Simulation summary

ordered ZnZr0.5Ti0.5O3 (C2/m) by PBEsol -> volume per atom 12 Å³/atom
NiCoSi4 (11-20) (R-3m), 3.8 Å film by PBEsol -> mean distance to the closest neighbouring atom 2.285 Å, height difference between the highest and lowest nuclei in the film 2.063 Å, separation of the closest pair of atoms 2.271 Å
SnCu3 (0001) (P63/mmc), 10.8 Å film by PBEsol+D3 -> electron work function 4.6 eV
HfTi2CN2 (P3m1), Zr(Hf) defect, 1 in 4 by PBEsol -> substitution energy E_sub 0.3 eV